crystal & symmetry & case & theory & valence band maximum below the vacuum level [eV] \\
\hline
TlScGeBr6(11-20) surface & P312, #149 & t_film = 7.0 Å & DFT (PBEsol) & 6.55 \\
Ga3AlPAs3 & P3m1 & (11-20) surface, 7.9 Å film & DFT (r2SCAN) & 5.61 \\
CdPb5S6(10-10) surface & P-3m1, #164 & t_film = 7.1 Å & HISS+SOC & 5.72 \\
CuV2F12 & P-1 & sheet, 2 layers & HSE06+D3(BJ) & 10.17 \\